First-principles data

Within rev-vdW-DF2, Ti(N(CH3)2)2 adsorbed on Si/Ti-terminated C54-TiSi2(131) (axes a < b < c) is found to have a Ti-H bond length within the adsorbate of 2.13 Å.